[HSE06 on r2SCAN geometries] InGaZnO4 in the amorphous phase, Zn atom (neighbours O at 1.94, 1.95, 1.95 and 2.22 Å; nearest metal In at 2.92 Å; 4.21 Å from the defect) at an O vacancy (charge +1; the missing O was bonded to 2 Ga and 2 Zn; nearest metals Ga at 1.6 Å, Zn at 1.9 Å, Zn at 2.4 Å, Ga at 2.4 Å and Zn at 3.5 Å) (remark: a learned potential made the glass; this form is never the stable one in HSE06): s contribution to the local spin moment in the PAW sphere = 0.002 electrons, p-orbital spin population in the atom's PAW sphere = 0.003 electrons, d spin density integrated over the atom's PAW sphere = 0.001 electrons